[collision-limit rate theory on ωB97M-V//ωB97X-D3(BJ)] the gas-phase protolysis Nb(NH2)3Cl2 + NH3 → Nb(NH2)4Cl + HCl (remark: this method missed its lab check on rates; no saddle was found, and the real rate may be far lower; a second search found a slower path, over a saddle): decadic logarithm of an upper limit on the probability that a collision results in reaction at 100 °C in the high-pressure limit = -9.4, decadic logarithm of an upper limit on the probability that a collision results in reaction at 200 °C in the high-pressure limit = -7.6, decadic logarithm of an upper limit on the probability that a collision results in reaction at 300 °C in the high-pressure limit = -6.4, decadic logarithm of an upper limit on the probability that a collision results in reaction at 400 °C in the high-pressure limit = -5.5
[collision-limit rate theory on ωB97M-V//ωB97X-D3(BJ)] the gas-phase protolysis Ni(acac)2 + HN(CH3)2 → Ni(N(CH3)2)(acac) + Hacac, Hacac: acetylacetone (enol), acac: acetylacetonate (remark: this method missed its lab check on rates; no saddle was found, and the real rate may be far lower; a ground state's spin is unsure): decadic logarithm of an upper limit on the probability that a collision results in reaction at 100 °C in the high-pressure limit = -15.6, decadic logarithm of an upper limit on the probability that a collision results in reaction at 200 °C in the high-pressure limit = -12.1, decadic logarithm of an upper limit on the probability that a collision results in reaction at 300 °C in the high-pressure limit = -9.9, decadic logarithm of an upper limit on the probability that a collision results in reaction at 400 °C in the high-pressure limit = -8.3